Relaxed structures from a DFT study of Ga on Al's site at the Sb core of the 90° Shockley partial in AlSb (F-43m)

They can include metastable forms and reference structures, such as a clean host or a free molecule. Learned potentials proposed many of the starting structures, and made any amorphous part.

The defect in the dipole's cell (Al287GaSb288), relaxed in r2SCAN:
576
Lattice="21.3824 -21.4636 0.0156 23.9224 21.4636 -0.0279 0 0 17.4789" pbc="T T T"
Sb 22.247 -18.337 0.013
Al 24.747 -17.434 0.015
Sb 24.636 -14.757 0.01
Sb 17.072 -14.742 0.012
Al 19.602 -13.848 0.014
Sb 11.959 -11.171 0.024
Sb 19.564 -11.167 0.01
Sb 27.092 -11.155 0.002
Al 22.093 -10.279 0.008
Sb 22.127 -7.599 0.009
Sb 29.622 -7.619 0.001
Al 32.132 -6.754 0.02
Al 9.372 -6.665 0.019
Al 17.096 -6.689 0.002
Al 24.651 -6.701 0.005
Sb 32.184 -4.077 0.008
Sb 9.278 -3.987 0.02
Sb 24.784 -4.021 0.002
Al 4.175 -3.119 0.015
Al 19.794 -3.125 0.001
Al 27.312 -3.113 -0.004
Sb 20.168 -0.464 -0.002
Al 1.23 0.454 0.026
Sb 23.029 3.126 -0.001
Sb 38.587 3.09 0.014
Sb 15.637 3.262 -0.007
Al 25.565 4.04 -0.001
Al 41.112 4.042 -0.008
Al 18.129 4.081 0.003
Sb 18.204 6.736 0.008
Sb 25.689 6.715 0.002
Sb 33.328 6.654 0.037
Al 20.704 7.616 0.001
Al 28.225 7.602 0.008
Al 35.872 7.583 0.003
Sb 13.215 10.25 -0.013
Sb 20.727 10.282 0.007
Sb 28.267 10.283 0.003
Al 15.718 11.117 0.029
Al 23.23 11.187 -0.003
Al 30.799 11.179 0.017
Sb 23.189 13.863 -0.006
Sb 30.772 13.864 -0.002
Al 18.183 14.671 -0.008
Al 25.699 14.761 -0.009
Sb 25.582 17.437 -0.019
Al 20.546 18.314 -0.018
Sb 3.781 -0.453 0.094
Al 8.662 0.431 0.063
Al 33.304 3.949 0.091
Sb 15.692 13.777 0.075
Al 34.705 -3.278 0.21
Al 15.099 0.673 0.319
Sb 35.245 -0.669 0.735
Al 12.734 0.661 1.402
Sb 37.89 -0.665 1.934
Sb 13.325 -3.889 2.019
Al 13.264 -6.593 2.118
Sb 31.344 -0.503 2.133
Al 26.474 0.467 2.108
Sb 11.942 3.17 2.058
Al 7.069 4.076 2.141
Al 9.477 7.63 2.12
Sb 18.487 -18.32 2.194
Al 21.002 -17.419 2.199
Sb 20.874 -14.746 2.195
Sb 28.367 -14.726 2.17
Al 15.757 -13.884 2.198
Al 23.388 -13.855 2.192
Sb 15.751 -11.182 2.19
Sb 23.345 -11.18 2.189
Sb 30.829 -11.181 2.167
Al 33.347 -10.36 2.182
Al 18.293 -10.277 2.197
Al 25.854 -10.278 2.19
Al 10.696 -10.228 2.213
Sb 33.336 -7.711 2.187
Sb 18.334 -7.588 2.203
Sb 25.882 -7.605 2.188
Sb 10.71 -7.515 2.2
Al 20.878 -6.701 2.195
Al 28.394 -6.724 2.182
Sb 5.494 -3.993 2.208
Sb 21.014 -4.02 2.199
Sb 28.492 -4.046 2.181
Al 38.255 -3.307 2.19
Al 31.002 -3.178 2.194
Al 15.971 -3.065 2.16
Al 23.559 -3.112 2.184
Al 8.021 -3.039 2.244
Sb 23.914 -0.445 2.167
Al 19.046 0.445 2.218
Al 42.793 0.477 2.154
Sb 4.608 3.116 2.182
Sb 19.298 3.119 2.189
Sb 26.839 3.131 2.172
Al 37.184 3.899 2.196
Al 21.807 4.028 2.189
Al 29.417 4 2.18
Al 14.387 4.149 2.15
Sb 37.135 6.618 2.181
Sb 21.928 6.703 2.188
Sb 29.507 6.69 2.185
Sb 14.453 6.791 2.186
Al 16.965 7.606 2.194
Al 24.44 7.615 2.187
Al 32.062 7.567 2.231
Sb 16.974 10.262 2.21
Sb 24.484 10.294 2.186
Sb 32.093 10.275 2.201
Al 19.47 11.159 2.191
Al 27.005 11.195 2.186
Sb 19.429 13.827 2.191
Sb 26.98 13.877 2.18
Al 21.921 14.741 2.18
Al 29.505 14.788 2.186
Sb 21.8 17.414 2.168
Al 24.289 18.33 2.165
Sb 23.929 21.001 2.172
Al 35.829 -6.86 2.301
Sb 16.552 -0.446 2.256
Al 5.105 0.46 2.252
Sb 34.536 3.038 2.326
Sb 35.789 -4.208 2.424
Sb 7.706 -0.367 2.413
Al 33.791 0.457 2.66
Sb 12.775 -0.403 3.935
Al 38.904 0.457 4.236
Sb 14.508 -7.516 4.34
Al 12.167 -3 4.264
Sb 27.592 -0.454 4.332
Sb 41.489 -0.46 4.276
Al 30.096 0.462 4.26
Sb 15.555 3.112 4.314
Al 41.107 4.032 4.344
Al 10.74 4.117 4.267
Sb 10.722 6.774 4.294
Al 20.545 18.334 4.345
Sb 22.256 -18.333 4.382
Al 24.758 -17.432 4.384
Sb 17.069 -14.753 4.376
Sb 24.631 -14.762 4.377
Al 19.6 -13.858 4.378
Al 27.131 -13.866 4.371
Sb 11.961 -11.182 4.389
Sb 19.567 -11.178 4.375
Sb 27.078 -11.2 4.371
Al 22.094 -10.287 4.374
Al 29.582 -10.329 4.357
Al 14.489 -10.226 4.365
Sb 29.574 -7.674 4.367
Sb 22.132 -7.609 4.372
Al 32.094 -6.894 4.373
Al 17.073 -6.655 4.385
Al 24.651 -6.703 4.37
Al 9.454 -6.539 4.391
Sb 32.089 -4.258 4.358
Sb 39.481 -4.103 4.404
Sb 17.172 -3.967 4.394
Sb 24.778 -4.028 4.366
Sb 9.484 -3.808 4.394
Al 4.147 -3.131 4.381
Al 19.763 -3.105 4.381
Al 27.299 -3.127 4.362
Sb 3.778 -0.46 4.375
Al 15.275 0.425 4.413
Al 1.253 0.463 4.356
Al 22.712 0.457 4.389
Sb 23.045 3.125 4.369
Sb 30.666 3.095 4.393
Sb 38.563 3.117 4.362
Sb 8.244 3.257 4.358
Al 18.056 4.007 4.366
Al 25.581 4.036 4.36
Sb 33.324 6.643 4.443
Sb 18.17 6.682 4.376
Sb 25.705 6.718 4.365
Al 13.216 7.642 4.366
Al 20.675 7.582 4.37
Al 28.241 7.617 4.366
Al 35.873 7.57 4.374
Sb 13.208 10.291 4.373
Sb 20.712 10.255 4.371
Sb 28.293 10.307 4.366
Al 15.727 11.107 4.402
Al 23.215 11.171 4.37
Al 30.829 11.227 4.376
Sb 15.711 13.757 4.446
Sb 23.178 13.847 4.365
Sb 30.84 13.933 4.364
Al 18.184 14.691 4.386
Al 25.686 14.748 4.362
Sb 25.562 17.423 4.351
Sb 20.156 -0.445 4.453
Al 33.29 3.937 4.511
Al 34.509 -3.306 4.604
Al 8.825 0.666 4.697
Sb 34.008 -0.684 5.144
Al 11.185 0.653 5.781
Sb 31.351 -0.672 6.312
Sb 11.914 3.167 6.434
Sb 30.832 -11.183 6.542
Sb 15.771 -11.149 6.546
Al 13.26 -6.595 6.546
Sb 13.315 -3.887 6.538
Al 30.957 -3.304 6.535
Sb 37.9 -0.51 6.473
Al 26.458 0.483 6.54
Al 42.776 0.462 6.466
Al 14.407 4.037 6.511
Al 21.795 4.014 6.549
Sb 14.437 6.706 6.532
Al 9.484 7.62 6.495
Al 24.438 7.601 6.55
Sb 26.968 13.857 6.544
Al 21.921 14.746 6.547
Al 29.491 14.761 6.543
Sb 21.803 17.425 6.533
Al 24.294 18.339 6.535
Sb 23.954 21.016 6.51
Sb 18.463 -18.332 6.56
Al 20.986 -17.432 6.566
Sb 20.862 -14.756 6.566
Sb 28.365 -14.719 6.572
Al 23.38 -13.867 6.564
Al 15.8 -13.837 6.562
Sb 23.334 -11.191 6.562
Al 18.311 -10.267 6.558
Al 25.843 -10.293 6.553
Al 33.34 -10.331 6.575
Al 10.697 -10.233 6.573
Sb 33.332 -7.68 6.585
Sb 18.35 -7.587 6.553
Sb 25.862 -7.624 6.557
Sb 10.709 -7.521 6.571
Al 35.838 -6.851 6.64
Al 28.375 -6.761 6.554
Al 20.891 -6.702 6.556
Sb 28.444 -4.096 6.555
Sb 5.468 -4.028 6.556
Sb 21.026 -4.027 6.551
Al 38.219 -3.193 6.566
Al 7.982 -3.063 6.559
Al 23.568 -3.118 6.554
Al 15.929 -3.034 6.602
Sb 23.937 -0.454 6.564
Al 4.892 0.45 6.603
Al 18.833 0.452 6.622
Sb 4.603 3.127 6.559
Sb 19.273 3.11 6.555
Sb 26.821 3.145 6.555
Al 29.382 4.035 6.553
Al 37.279 4.021 6.582
Al 7.073 4.085 6.57
Sb 21.921 6.693 6.554
Sb 29.494 6.715 6.56
Sb 37.193 6.706 6.558
Al 16.942 7.578 6.562
Al 32.044 7.599 6.599
Sb 16.965 10.24 6.585
Sb 24.48 10.28 6.552
Sb 32.086 10.297 6.569
Al 19.467 11.134 6.557
Al 27.001 11.177 6.551
Sb 19.439 13.8 6.555
Sb 35.805 -4.198 6.717
Sb 7.379 -0.444 6.655
Sb 34.741 3.089 6.701
Sb 16.223 -0.363 6.771
Al 35.471 0.503 7.023
Sb 11.152 -0.43 8.295
Al 11.796 -3.028 8.625
Al 39.151 0.448 8.605
Al 30.357 0.457 8.615
Al 10.752 4.101 8.632
Sb 24.636 -14.757 8.749
Al 27.124 -13.819 8.743
Sb 19.564 -11.167 8.75
Sb 27.092 -11.155 8.741
Al 14.5 -10.258 8.737
Al 22.092 -10.279 8.747
Al 29.604 -10.286 8.726
Sb 14.541 -7.565 8.708
Sb 22.128 -7.599 8.748
Sb 29.622 -7.617 8.74
Al 17.097 -6.689 8.741
Al 24.652 -6.701 8.744
Sb 39.475 -4.13 8.723
Sb 17.228 -4.012 8.736
Sb 24.783 -4.02 8.743
Al 19.794 -3.125 8.741
Al 27.31 -3.114 8.736
Sb 20.168 -0.464 8.737
Sb 27.765 -0.453 8.661
Sb 41.655 -0.468 8.686
Al 22.694 0.461 8.724
Sb 8.308 3.12 8.723
Sb 23.03 3.126 8.738
Sb 30.698 3.115 8.712
Sb 15.637 3.262 8.732
Al 25.566 4.04 8.738
Al 41.112 4.042 8.731
Al 18.129 4.081 8.742
Sb 18.204 6.736 8.747
Sb 25.689 6.715 8.741
Sb 10.715 6.755 8.678
Al 13.221 7.6 8.716
Al 20.704 7.616 8.741
Al 28.225 7.602 8.748
Al 35.872 7.584 8.743
Sb 13.213 10.253 8.727
Sb 20.727 10.283 8.746
Sb 28.267 10.283 8.743
Al 23.23 11.187 8.737
Sb 23.189 13.863 8.733
Sb 30.772 13.864 8.738
Al 18.182 14.671 8.731
Al 25.699 14.761 8.731
Sb 25.582 17.437 8.721
Al 20.546 18.314 8.721
Sb 22.247 -18.338 8.752
Al 24.748 -17.434 8.755
Sb 17.071 -14.742 8.751
Al 19.602 -13.848 8.753
Sb 11.959 -11.17 8.763
Al 32.133 -6.755 8.763
Al 9.372 -6.665 8.758
Sb 32.192 -4.078 8.764
Sb 9.278 -3.987 8.759
Al 4.175 -3.119 8.754
Sb 3.781 -0.452 8.833
Al 8.662 0.431 8.803
Al 1.23 0.454 8.765
Sb 38.587 3.09 8.754
Al 33.304 3.95 8.831
Sb 33.328 6.654 8.776
Al 15.718 11.118 8.769
Al 30.799 11.179 8.756
Sb 15.691 13.779 8.815
Al 34.712 -3.279 8.955
Al 15.099 0.673 9.058
Sb 35.247 -0.669 9.475
Al 12.734 0.661 10.141
Sb 37.892 -0.664 10.673
Sb 13.325 -3.889 10.759
Al 26.473 0.467 10.847
Sb 11.942 3.171 10.797
Sb 18.487 -18.32 10.934
Al 21.002 -17.418 10.938
Sb 20.874 -14.746 10.934
Sb 28.367 -14.725 10.91
Al 15.756 -13.884 10.937
Al 23.388 -13.855 10.932
Sb 15.751 -11.182 10.93
Sb 23.345 -11.18 10.928
Sb 30.829 -11.18 10.907
Al 33.347 -10.358 10.923
Al 18.293 -10.277 10.937
Al 25.854 -10.278 10.929
Sb 33.335 -7.709 10.931
Sb 18.334 -7.588 10.942
Sb 25.882 -7.605 10.927
Sb 10.71 -7.515 10.94
Al 20.878 -6.701 10.934
Al 28.395 -6.723 10.922
Al 13.264 -6.593 10.857
Sb 5.494 -3.993 10.947
Sb 21.014 -4.021 10.94
Sb 28.494 -4.045 10.921
Al 38.258 -3.307 10.93
Al 31.004 -3.178 10.947
Al 15.971 -3.065 10.9
Al 23.557 -3.112 10.924
Sb 31.343 -0.502 10.87
Sb 23.913 -0.445 10.907
Al 42.793 0.477 10.893
Sb 4.608 3.116 10.922
Sb 19.298 3.118 10.929
Sb 26.838 3.131 10.912
Al 37.183 3.899 10.936
Al 21.807 4.028 10.928
Al 29.417 3.999 10.923
Al 7.069 4.077 10.88
Al 14.387 4.149 10.889
Sb 37.135 6.618 10.92
Sb 21.928 6.703 10.927
Sb 29.507 6.689 10.926
Sb 14.453 6.791 10.924
Al 9.477 7.631 10.86
Al 16.965 7.606 10.933
Al 24.44 7.615 10.927
Sb 16.974 10.262 10.949
Sb 24.484 10.294 10.925
Sb 32.093 10.275 10.941
Al 19.47 11.159 10.931
Al 27.005 11.195 10.926
Sb 19.429 13.827 10.93
Sb 26.98 13.877 10.92
Al 21.921 14.741 10.92
Al 29.505 14.788 10.925
Sb 21.8 17.414 10.907
Al 24.289 18.33 10.904
Sb 23.929 21.002 10.911
Al 10.696 -10.228 10.952
Al 35.829 -6.859 11.042
Al 8.021 -3.039 10.983
Sb 16.552 -0.446 10.995
Al 19.046 0.445 10.957
Al 5.105 0.46 10.992
Al 32.062 7.567 10.971
Sb 34.536 3.037 11.065
Sb 35.792 -4.207 11.168
Sb 7.706 -0.367 11.152
Al 33.79 0.456 11.401
Sb 12.774 -0.404 12.674
Al 12.167 -3 13.004
Sb 41.489 -0.46 13.016
Al 30.096 0.454 13.001
Al 38.904 0.458 12.976
Al 10.74 4.117 13.006
Sb 10.722 6.774 13.033
Sb 22.256 -18.333 13.122
Al 24.758 -17.432 13.124
Sb 17.069 -14.753 13.116
Sb 24.631 -14.761 13.117
Al 19.6 -13.858 13.117
Al 27.131 -13.866 13.11
Sb 11.961 -11.182 13.129
Sb 19.567 -11.178 13.115
Sb 27.078 -11.199 13.11
Al 22.094 -10.287 13.113
Al 29.582 -10.329 13.097
Al 14.489 -10.226 13.105
Sb 29.574 -7.675 13.107
Sb 22.132 -7.609 13.112
Sb 14.508 -7.517 13.079
Al 32.092 -6.894 13.12
Al 17.073 -6.655 13.124
Al 24.651 -6.704 13.109
Al 9.454 -6.539 13.13
Sb 32.09 -4.257 13.112
Sb 39.483 -4.103 13.144
Sb 17.171 -3.967 13.134
Sb 24.779 -4.028 13.106
Sb 9.484 -3.808 13.133
Al 4.147 -3.131 13.12
Al 19.762 -3.105 13.121
Al 27.3 -3.127 13.102
Sb 3.778 -0.46 13.115
Sb 27.59 -0.455 13.071
Al 1.253 0.463 13.095
Al 22.712 0.457 13.129
Sb 15.555 3.112 13.053
Sb 23.045 3.125 13.109
Sb 30.667 3.089 13.136
Sb 38.563 3.117 13.101
Sb 8.244 3.257 13.097
Al 18.056 4.007 13.105
Al 25.581 4.036 13.099
Al 41.107 4.032 13.083
Sb 18.17 6.681 13.116
Sb 25.705 6.718 13.105
Al 13.216 7.641 13.105
Al 20.675 7.582 13.11
Al 28.241 7.617 13.106
Al 35.873 7.569 13.114
Sb 13.208 10.289 13.113
Sb 20.712 10.255 13.11
Sb 28.293 10.307 13.106
Al 15.728 11.106 13.142
Al 23.215 11.171 13.11
Al 30.829 11.227 13.116
Sb 23.178 13.847 13.104
Sb 30.84 13.932 13.104
Al 18.184 14.691 13.125
Al 25.686 14.748 13.101
Sb 25.562 17.423 13.091
Al 20.546 18.335 13.085
Sb 20.155 -0.444 13.193
Al 15.275 0.425 13.152
Sb 33.323 6.642 13.183
Sb 15.712 13.756 13.186
Al 34.509 -3.305 13.348
Al 33.29 3.935 13.251
Al 8.825 0.666 13.436
Sb 34.003 -0.686 13.885
Al 11.185 0.653 14.52
Sb 31.347 -0.689 15.053
Sb 37.899 -0.51 15.213
Al 42.776 0.463 15.205
Sb 11.914 3.166 15.173
Al 9.484 7.619 15.235
Sb 23.954 21.016 15.25
Sb 18.463 -18.332 15.299
Al 20.986 -17.432 15.305
Sb 20.863 -14.755 15.306
Sb 28.365 -14.719 15.311
Al 23.38 -13.866 15.304
Al 15.8 -13.837 15.301
Sb 23.335 -11.189 15.302
Sb 30.832 -11.185 15.281
Sb 15.771 -11.149 15.285
Al 18.311 -10.267 15.298
Al 25.845 -10.292 15.293
Al 33.341 -10.334 15.314
Al 10.697 -10.233 15.313
Sb 33.333 -7.683 15.326
Sb 18.35 -7.587 15.292
Sb 25.864 -7.621 15.297
Sb 10.709 -7.521 15.31
Al 28.378 -6.759 15.295
Al 20.891 -6.702 15.296
Al 13.259 -6.595 15.285
Sb 28.448 -4.093 15.294
Sb 5.467 -4.028 15.296
Sb 21.025 -4.027 15.291
Sb 13.315 -3.887 15.278
Ga 30.949 -3.306 15.271
Al 38.22 -3.192 15.306
Al 7.982 -3.063 15.298
Al 23.567 -3.118 15.293
Al 15.928 -3.034 15.341
Sb 23.937 -0.454 15.303
Al 4.891 0.45 15.343
Al 26.458 0.483 15.28
Sb 4.602 3.126 15.298
Sb 19.272 3.11 15.294
Sb 26.82 3.145 15.294
Al 14.407 4.036 15.25
Al 21.794 4.014 15.288
Al 29.382 4.032 15.292
Al 37.279 4.02 15.321
Al 7.072 4.084 15.31
Sb 14.437 6.705 15.271
Sb 21.921 6.693 15.293
Sb 29.494 6.714 15.3
Sb 37.193 6.705 15.297
Al 16.942 7.577 15.301
Al 24.438 7.601 15.289
Al 32.044 7.598 15.338
Sb 16.966 10.239 15.324
Sb 24.479 10.28 15.291
Sb 32.086 10.296 15.308
Al 19.467 11.134 15.296
Al 27.001 11.177 15.29
Sb 19.44 13.8 15.295
Sb 26.968 13.857 15.284
Al 21.921 14.746 15.287
Al 29.491 14.761 15.283
Sb 21.803 17.425 15.273
Al 24.295 18.339 15.275
Al 35.839 -6.852 15.379
Sb 7.379 -0.444 15.394
Al 18.833 0.452 15.361
Sb 34.741 3.087 15.44
Sb 35.806 -4.199 15.458
Sb 16.222 -0.363 15.51
Al 35.469 0.501 15.761
Sb 11.152 -0.43 17.034
Al 39.151 0.448 17.345
Sb 14.541 -7.565 17.448
Al 11.796 -3.028 17.365
Sb 27.765 -0.453 17.401
Sb 41.654 -0.468 17.426
Al 30.357 0.452 17.356
Sb 30.699 3.111 17.449
Al 10.752 4.101 17.371
Sb 10.715 6.754 17.417
Al 27.124 -13.82 17.482
Al 14.499 -10.258 17.476
Al 29.604 -10.287 17.466
Sb 39.475 -4.13 17.463
Sb 17.228 -4.012 17.475
Al 22.694 0.461 17.463
Sb 8.308 3.12 17.463
Al 13.221 7.598 17.455
